{"formula": "Ba3SiO", "sg": "Pnma", "case": "neutral Si vacancy, 40-atom cell, from the pure elements", "xc": "DFT (PBEsol)", "E_f [eV]": 2.0}
{"formula": "Ga3 Rh1 Si2 Y3", "sg": "P31m, #157", "case": "neutral interstitial Y, 27 atoms per supercell", "xc": "DFT (r2SCAN)", "average DOS within approximately ±0.4 eV of the Fermi level [states/eV per atom]": 0.363}
{"formula": "Br3 Pd1", "sg": "C2/m, #12", "case": "isolated sheet, 3 monolayers", "xc": "r2SCAN+D3(BJ)", "avg. NN distance rNN [Å]": 2.512, "thickness between the outermost atoms [Å]": 14.56, "average spacing between neighboring layers [Å]": 5.796}
{"formula": "TiWSi", "sg": "Pnma", "xc": "DFT (r2SCAN)", "average volume per atom [Å^3/atom]": 15}
{"formula": "TiRu4NiAl2", "sg": "R-3m", "case": "neutral Al vacancy, 32-atom cell, from the pure elements", "xc": "DFT (PBEsol)", "E_f [eV]": 4.8}
{"formula": "LuCuIn", "sg": "P31m", "case": "Ca substituting for Lu, 1 in 9", "xc": "optB88-vdW", "remark": "doubtful: it includes the strain energy of another functional's geometry", "substitution energy [eV]": 0.1}
{"formula": "C1 Si6 Sn1", "sg": "P3m1, #156", "case": "neutral C-on-Si antisite defect (site 2 of 6), 32 atoms per supercell, pure elements as reference", "xc": "DFT-LDA", "remark": "doubtful: it includes the strain energy of another functional's geometry", "E_f [eV]": 1.5}
{"formula": "O5 Sc2 Ti1", "sg": "Cmcm, #63", "xc": "DFT (PBEsol)", "K0 [GPa]": 173}
{"formula": "Al5 Pd1 Zr1", "sg": "P4/mmm, #123", "case": "Zn-on-Al substitution (11-fold site), site fraction 1/20", "xc": "mBEEF", "average DOS within approximately ±0.4 eV of the Fermi level [states/eV per atom]": 0.350}
{"formula": "Ag7Al3", "sg": "P-1", "xc": "DFT (r2SCAN)", "average DOS within approximately ±0.4 eV of the Fermi level [states/eV per atom]": 0.252}
{"formula": "wolframite-type ScTaO4", "sg": "P2/c, #13", "case": "Nb-on-Ta substitution, site fraction 1/4", "xc": "hybrid DFT (HSE06)", "theoretical width of the largest electronic gap close to EF [eV]": 5.369, "theoretical energy gap between occupied and unoccupied states [eV]": 5.369}
{"formula": "Cd1 Pb2 Se2 Te1", "sg": "P-3m1, #164", "xc": "DFT (PBEsol)", "remark": "doubtful", "conduction-band effective mass [m₀]": 0.21}
{"formula": "Cs1 I4", "sg": "P2_1/c, #14", "case": "(001) slab, 10.2 Å thick film", "xc": "hybrid DFT (HSE06)", "theoretical energy band gap [eV]": 2.8}
{"formula": "Cu1 Ta1 Zn2", "sg": "P4mm, #99", "case": "(110) slab, 7.9 Å thick film", "xc": "DFT (PBEsol)", "surface energy per unit area [J/m2]": 1.9}
{"formula": "Cs1 O3 P1", "sg": "Pnma, #62", "case": "neutral O vacancy (2-fold site), 40 atoms per supercell, pure elements as reference", "xc": "DFT (r2SCAN)", "E_f [eV]": 4.2}
{"formula": "Pd4Si", "case": "(101) film, about 9 Å thick, with Pt for the outermost Pd", "xc": "vdW-DF2", "theoretical energy band gap [eV]": 0.0}
{"formula": "In3 Sb1 Te2", "sg": "C2/c, #15", "xc": "SevenNet-l3i5 (machine-learned potential)", "ΔEf [eV atom⁻¹]": -0.2}
{"formula": "Sc2 Te3", "sg": "P2_1/m, #11", "case": "(010) slab, 4.1 Å thick film", "xc": "hybrid DFT (HSE06)", "electron affinity [eV]": 4.0}
{"formula": "Ni8Au", "sg": "I4/mmm", "xc": "DFT (r2SCAN)", "length of lattice vector a [Å]": 7.583, "unit-cell parameter c [Å]": 3.549}
{"formula": "Ge1 Mg1 Sb2", "sg": "P3m1, #156", "case": "(11-20) slab, 4.4 Å thick film", "xc": "DFT (PBEsol)", "IP [eV]": 5.1}
{"formula": "Al1 Mg1 O6 Sb1 Zn1", "sg": "R3, #146", "xc": "SevenNet-l3i5+D3(BJ) (machine-learned potential)", "average volume per atom [Å^3/atom]": 10}
{"formula": "Ag1 In1 S1 Te1", "sg": "Cc, #9", "case": "(010) slab, 4.3 Å thick film", "xc": "MS1", "IP [eV]": 5.7}
{"formula": "VRhSb", "sg": "F-43m", "case": "(110) surface, 8.5 Å film", "xc": "DFT-LDA", "magnetic moment per atom [μB/atom]": 0.3}
{"formula": "C3 Hf1 Nb1 W1", "sg": "P3m1, #156", "case": "Sc-on-Hf substitution, site fraction 1/4", "xc": "DFT (PBEsol)", "remark": "doubtful: the cells may differ in a second way, such as a distortion that only some of them made, so their differences needn't come from the stated change", "substitution energy [eV]": 0.0}